First-principles data

GdPt3, (111)-cut slab, about 9 Å thick, with La for the outermost Gd
functional: GGA-PBEsol
mean NN distance: 2.827 angstrom
z_max − z_min of the atomic positions: 7.951 angstrom
distance from a substituted site to the nearest host atom in the film: 2.934 angstrom

CuAl2-type chromium diantimonide (101) surface, 8.5 Å film
functional: r²SCAN
remark: doubtful
vacuum work function: 4.40 eV

PbBr2 [P63mc], sheet, 2 layers
functional: r2SCAN+rVV10
E_vac − E_VBM: 7.19 eV

B20 nickel monosilicide [#198], point defect Sb_Si, 1 in 16
functional: r²SCAN
density of states N(E) averaged over approximately EF ± 0.4 eV: 0.364 states/eV per atom

3R-NbSe2 [R3m], sheet, 1 layer
functional: PBE+D3(BJ)
cleavage energy: 0.59 J m-2

Hf5Zr [P-6m2], Ta substituting for Hf (site 2 of 3), 1 in 20
functional: r²SCAN
density of states N(E) averaged over approximately EF ± 0.4 eV: 0.832 states/eV per atom

LaNi2Si [#166]
functional: GGA-PBEsol
density of states N(E) averaged over approximately EF ± 0.2 eV: 0.715 states/eV per atom
average vF: 4.206 10⁵ m/s

ThCr2Si2-type BaP2Zn2, neutral point defect Va_P, 25-atom cell
functional: GGA-PBEsol
average outward movement of the atoms coordinating the defect site: -0.123 angstrom
greatest distance moved by any host atom: 0.126 angstrom

C15 Al2Ca
functional: GGA-PBEsol
density of states N(E) averaged over approximately EF ± 0.4 eV: 0.515 states/eV per atom

YAlO3 (yttrium orthoaluminate) [#155], point defect Zr_Y, 1 in 8
functional: r²SCAN
unit cell dimension a: 5.338 angstrom
cell parameter along the c axis: 13.70 angstrom
average distance from the impurity site to the 6 nearest atoms: 2.178 angstrom
ΔV/V (per-atom volumes): -0.780 %

Pb5S3Se2 [R-3m], (11-20) surface, 8.5 Å film
functional: DFT-LDA
EA: 3.81 eV

SnBiSbTe4 [P2]
functional: PET-OMat-S (machine-learned potential)
ΔHf: -0.13 eV per atom

AlB2-type tantalum diboride
functional: GGA-PBE
highest zone-center phonon frequency of the computed cell: 789.3 cm⁻¹

NiAs2 [Fm-3m]
functional: GGA-PBE
density of states N(E) averaged over approximately EF ± 0.2 eV: 0.322 states/eV per atom
isotropic shear modulus μ (Hill approximation): 28.88 GPa
VRH Young's modulus: 79.84 GPa
second-order elastic constant C11: 166.6 GPa
second-order elastic constant C12: 85.97 GPa
second-order elastic constant C44: 23.04 GPa

Ag2CoCu (110) surface [#99], 5.8 Å film
functional: GGA-PBEsol
electron spin polarization in an energy window around EF: -60.22 %
largest atomic spin magnetic moment: 1.799 Bohr magnetons

CuGaSe2 (copper gallium diselenide) [#156], point defect Zn_Ga, 1 in 9
functional: PBE+D3(BJ)
remark: doubtful: it includes the strain energy of another functional's geometry
ΔE_sub: -0.64 eV